First-principles data

r2SCAN predicts that PtSiSb (space group Pbca) has a vibrational free energy (50 K) of 37 meV/atom, a vibrational free energy (100 K) of 33 meV/atom, a vibrational free energy (200 K) of 17 meV/atom, a vibrational free energy (298 K) of -10 meV/atom, a vibrational free energy (600 K) of -135 meV/atom and a vibrational free energy (1000 K) of -359 meV/atom.
r2SCAN predicts that Cu₂HgSiTe₂S₂ (space group C2) has a vibrational free energy (50 K) of 30 meV/atom, a vibrational free energy (100 K) of 25 meV/atom, a vibrational free energy (200 K) of 2 meV/atom, a vibrational free energy (298 K) of -32 meV/atom, a vibrational free energy (600 K) of -178 meV/atom and a vibrational free energy (1000 K) of -430 meV/atom.
r2SCAN gives beta-GaO(OH) (space group Pmn2₁) a vibrational free energy (50 K) of 134 meV/atom, a vibrational free energy (100 K) of 133 meV/atom, a vibrational free energy (200 K) of 128 meV/atom, a vibrational free energy (298 K) of 118 meV/atom, a vibrational free energy (600 K) of 59 meV/atom and a vibrational free energy (1000 K) of -66 meV/atom.
r2SCAN+rVV10 gives Cr₂SeS₃ (space group P3m1) a vibrational free energy (50 K) of 48 meV/atom, a vibrational free energy (100 K) of 46 meV/atom, a vibrational free energy (200 K) of 34 meV/atom, a vibrational free energy (298 K) of 14 meV/atom, a vibrational free energy (600 K) of -89 meV/atom and a vibrational free energy (1000 K) of -283 meV/atom.
r2SCAN gives Na₂PdCl₄ (space group P4/ncc) a vibrational free energy (50 K) of 30 meV/atom, a vibrational free energy (100 K) of 25 meV/atom, a vibrational free energy (200 K) of 4 meV/atom, a vibrational free energy (298 K) of -28 meV/atom, a vibrational free energy (600 K) of -169 meV/atom and a vibrational free energy (1000 K) of -415 meV/atom.
r2SCAN+rVV10 predicts that Na3Ca3AlSb4 (space group P63mc) has a vibrational free energy (50 K) of 25 meV/atom, a vibrational free energy (100 K) of 19 meV/atom, a vibrational free energy (200 K) of -5 meV/atom, a vibrational free energy (298 K) of -40 meV/atom, a vibrational free energy (600 K) of -191 meV/atom and a vibrational free energy (1000 K) of -451 meV/atom.
r2SCAN+rVV10 predicts that CuIn5Te8 (space group P-42m) has a vibrational free energy (50 K) of 18 meV/atom, a vibrational free energy (100 K) of 10 meV/atom, a vibrational free energy (200 K) of -20 meV/atom, a vibrational free energy (298 K) of -62 meV/atom, a vibrational free energy (600 K) of -235 meV/atom and a vibrational free energy (1000 K) of -525 meV/atom.
r2SCAN+rVV10 predicts that ZnC₂O₄·4H₂O (space group P3₁21) has a vibrational free energy (50 K) of 187 meV/atom, a vibrational free energy (100 K) of 185 meV/atom, a vibrational free energy (200 K) of 177 meV/atom, a vibrational free energy (298 K) of 164 meV/atom, a vibrational free energy (600 K) of 101 meV/atom and a vibrational free energy (1000 K) of -25 meV/atom.
r2SCAN+U+rVV10 gives NiAl₂Cl₈ (space group C2/c) a vibrational free energy (50 K) of 39 meV/atom, a vibrational free energy (100 K) of 35 meV/atom, a vibrational free energy (200 K) of 17 meV/atom, a vibrational free energy (298 K) of -12 meV/atom, a vibrational free energy (600 K) of -139 meV/atom and a vibrational free energy (1000 K) of -367 meV/atom.
r2SCAN predicts that Lu6UO12 (space group R-3) has a vibrational free energy (50 K) of 58 meV/atom, a vibrational free energy (100 K) of 56 meV/atom, a vibrational free energy (200 K) of 45 meV/atom, a vibrational free energy (298 K) of 25 meV/atom, a vibrational free energy (600 K) of -72 meV/atom and a vibrational free energy (1000 K) of -257 meV/atom.
r2SCAN predicts that Na₂B₁₂H₁₂ (space group P2₁/c) has a vibrational free energy (50 K) of 183 meV/atom, a vibrational free energy (100 K) of 182 meV/atom, a vibrational free energy (200 K) of 177 meV/atom, a vibrational free energy (298 K) of 170 meV/atom, a vibrational free energy (600 K) of 128 meV/atom and a vibrational free energy (1000 K) of 34 meV/atom.
r2SCAN+U predicts that CaMn(BO₃)₂ (space group R-3) has a vibrational free energy (50 K) of 101 meV/atom, a vibrational free energy (100 K) of 101 meV/atom, a vibrational free energy (200 K) of 95 meV/atom, a vibrational free energy (298 K) of 85 meV/atom, a vibrational free energy (600 K) of 22 meV/atom and a vibrational free energy (1000 K) of -111 meV/atom.
r2SCAN gives PdGeF₆ (space group P-31c) a vibrational free energy (50 K) of 58 meV/atom, a vibrational free energy (100 K) of 56 meV/atom, a vibrational free energy (200 K) of 45 meV/atom, a vibrational free energy (298 K) of 26 meV/atom, a vibrational free energy (600 K) of -70 meV/atom and a vibrational free energy (1000 K) of -253 meV/atom.
r2SCAN+rVV10 predicts that NaTbSe₂ (space group R-3m) has a vibrational free energy (50 K) of 24 meV/atom, a vibrational free energy (100 K) of 19 meV/atom, a vibrational free energy (200 K) of -4 meV/atom, a vibrational free energy (298 K) of -39 meV/atom, a vibrational free energy (600 K) of -188 meV/atom and a vibrational free energy (1000 K) of -447 meV/atom.
r2SCAN+U gives SrNi₂V₂O₈ (space group R-3) a vibrational free energy (50 K) of 69 meV/atom, a vibrational free energy (100 K) of 68 meV/atom, a vibrational free energy (200 K) of 58 meV/atom, a vibrational free energy (298 K) of 40 meV/atom, a vibrational free energy (600 K) of -49 meV/atom and a vibrational free energy (1000 K) of -221 meV/atom.
r2SCAN predicts that Cu₂MnInS₄ (space group I-42m) has a vibrational free energy (50 K) of 36 meV/atom, a vibrational free energy (100 K) of 32 meV/atom, a vibrational free energy (200 K) of 14 meV/atom, a vibrational free energy (298 K) of -14 meV/atom, a vibrational free energy (600 K) of -142 meV/atom and a vibrational free energy (1000 K) of -371 meV/atom.
r2SCAN gives Na₄Li₅(BO₃)₃ (space group C2/c) a vibrational free energy (50 K) of 87 meV/atom, a vibrational free energy (100 K) of 86 meV/atom, a vibrational free energy (200 K) of 78 meV/atom, a vibrational free energy (298 K) of 64 meV/atom, a vibrational free energy (600 K) of -11 meV/atom and a vibrational free energy (1000 K) of -163 meV/atom.
r2SCAN predicts that DyNiB₄ (space group I4/mmm) has a vibrational free energy (50 K) of 89 meV/atom, a vibrational free energy (100 K) of 88 meV/atom, a vibrational free energy (200 K) of 81 meV/atom, a vibrational free energy (298 K) of 69 meV/atom, a vibrational free energy (600 K) of -2 meV/atom and a vibrational free energy (1000 K) of -147 meV/atom.
r2SCAN predicts that Al₂AsP (space group P-4m2) has a vibrational free energy (50 K) of 51 meV/atom, a vibrational free energy (100 K) of 49 meV/atom, a vibrational free energy (200 K) of 38 meV/atom, a vibrational free energy (298 K) of 18 meV/atom, a vibrational free energy (600 K) of -83 meV/atom and a vibrational free energy (1000 K) of -274 meV/atom.
r2SCAN gives CaGeWO₆ (space group P-31c) a vibrational free energy (50 K) of 72 meV/atom, a vibrational free energy (100 K) of 70 meV/atom, a vibrational free energy (200 K) of 62 meV/atom, a vibrational free energy (298 K) of 46 meV/atom, a vibrational free energy (600 K) of -37 meV/atom and a vibrational free energy (1000 K) of -201 meV/atom.
r2SCAN predicts that Li₄Y₃BiSe₈ (space group R-3m) has a vibrational free energy (50 K) of 25 meV/atom, a vibrational free energy (100 K) of 20 meV/atom, a vibrational free energy (200 K) of -2 meV/atom, a vibrational free energy (298 K) of -36 meV/atom, a vibrational free energy (600 K) of -183 meV/atom and a vibrational free energy (1000 K) of -438 meV/atom.
r2SCAN predicts that NaErO2 (space group R-3m) has a vibrational free energy (50 K) of 52 meV/atom, a vibrational free energy (100 K) of 50 meV/atom, a vibrational free energy (200 K) of 39 meV/atom, a vibrational free energy (298 K) of 19 meV/atom, a vibrational free energy (600 K) of -81 meV/atom and a vibrational free energy (1000 K) of -271 meV/atom.
r2SCAN predicts that GaSbO₄ (space group P2₁/c) has a vibrational free energy (50 K) of 75 meV/atom, a vibrational free energy (100 K) of 75 meV/atom, a vibrational free energy (200 K) of 68 meV/atom, a vibrational free energy (298 K) of 54 meV/atom, a vibrational free energy (600 K) of -21 meV/atom and a vibrational free energy (1000 K) of -175 meV/atom.
r2SCAN+rVV10 predicts that ZrGeSeS₃ (space group Cmc2₁) has a vibrational free energy (50 K) of 39 meV/atom, a vibrational free energy (100 K) of 36 meV/atom, a vibrational free energy (200 K) of 21 meV/atom, a vibrational free energy (298 K) of -5 meV/atom, a vibrational free energy (600 K) of -125 meV/atom and a vibrational free energy (1000 K) of -342 meV/atom.